Computed values

compound; case; method; remark; relative energy (reference: run with ferromagnetic initial moments) [meV per Co atom]
dhcp cobalt; NSP calculation; WC; doubtful: it includes the strain energy of another functional's geometry; 162.8